{"formula": "InGaZnO₄ in the amorphous phase", "case": "Ga atom (neighbours O at 1.82, 1.86 and 1.87 Å; H at 1.60 Å; nearest metal Ga at 3.14 Å; 1.6 Å from the defect) at an O vacancy holding two H (charge 0; as two H on metals; the missing O was bonded to 1 In, 1 Ga and 1 Zn; nearest metals Ga at 1.8 Å, Zn at 2.2 Å, In at 2.3 Å, Zn at 2.8 Å and Ga at 3.6 Å)", "xc": "HSE06 ΔSCF on r2SCAN geometries", "remark": "not checked against measurements; a learned potential made the glass; includes a lasting rearrangement of the glass", "Ga 2p binding energy relative to the average for gallium in the defect-free film [eV]": 0.27}